Simulation summary

formula & system & functional & remark & harmonic wavenumber of the lowest mode in the band [1/cm] & position of the band's highest-lying mode in the harmonic approximation [1/cm] \\
\hline
adsorbate-free Si(100) with tilted dimers in a p(2×2) arrangement & band of the rock of CH3 bonded to Si (mixed with the antisymmetric Si-C stretch of CH3 bonded to Si; the 2nd highest in wavenumber of 3 such; 2 modes per cell) at the reacting site after the step SiMe3Cl → SiMe3* + Cl*, cell covering 1.2 square nanometres & r²SCAN+rVV10 & the product may have lower forms & 738 & 744 \\
α-cristobalite SiO2(101) slab bearing 4.9 single silanols (≡Si-OH) per square nanometer of surface & band of the bend of CH bonded to two C and Hf (mixed with the C-C stretch of CH bonded to two C and Hf; the 4th highest in wavenumber of 6 such; 2 modes per cell) at the reacting site after the step O-Hf(C5H5)(NMe2)2* → O-HfH(C5H5)(NMe2)* + MeN=CH2 (earlier: HfCp(NMe2)3 binds at O-H and loses NMe2 as HNMe2), cell covering 1.6 square nanometres & r²SCAN+rVV10 & such values missed their lab check in r2SCAN+rVV10; the product may have lower forms & 1027 & 1033 \\
hydroxylated (-111) surface of monoclinic HfO2 with 2.3 terminal OH/nm² and 2.3 bridging OH/nm² & band of the bend of OH bonded to Hf (mixed with the torsion of OH bonded to Hf; 2 modes per cell) at the reacting site before the step Mo(CO)6 → Mo(CO)5* + CO, cell covering 1.3 square nanometres & r²SCAN+rVV10 & such values missed their lab check in r2SCAN+rVV10; less sure, as it couples to atoms that were held & 688 & 712 \\
H-terminated Ge(100)-(2×1) (one H per dimer atom) & band of the bend of GeH bonded to three Ge (4 modes per cell) at the reacting site after the step Ge-H* + MoO2Cl2 → Ge-MoO2Cl* + HCl, cell covering 1.3 square nanometres & r²SCAN+rVV10 & the product may have lower forms & 547 & 571 \\
fluorinated α-Al2O3(0001), with 5.1 terminal F and 5.1 bridging F per nm² & band of the Al-F stretch of F bonded to Al (mixed with the motion of the slab's own bonds; 7 modes per cell), cell covering 1.4 square nanometres & r²SCAN+rVV10 & such values missed their lab check in r2SCAN+rVV10 & 918 & 945 \\
β-Si3N4(0001) with NH2 and NH coverages of 6.0 and 6.0 nm⁻² & band of the skeletal bend at Mo bonded to five C and N (mixed with the skeletal bend at C bonded to Mo and O; 2 modes per cell) at the reacting site after the step Mo(CO)6 → Mo(CO)5* + CO, cell covering 1.5 square nanometres & r²SCAN+rVV10 & such values missed their lab check in r2SCAN+rVV10; the product may have lower forms & 620 & 647 \\